Calculations on Cu2TiSeTe2 (space group Cmc21) (under uniaxial strain of -1% in the [010] direction) with PET-OMat-S (machine-learned potential) yield a volume of 21.3 Å³ per atom.